r²SCAN+rVV10 predicts that Rb3Ba2NpSe6 (C2/m, monoclinic) has an electron effective mass of 6.80 m_e.

DFT (r2SCAN) predicts that TlCuO (I-4m2, tetragonal) has an electron effective mass of 0.51 m_e.

r²SCAN+U gives nickel carbonate (NiCO3) (Pnma, orthorhombic) an electron effective mass of 17.00 m_e.

r²SCAN+rVV10 gives KAuBrCl2 (C2/m) an electron effective mass of 0.60 m_e.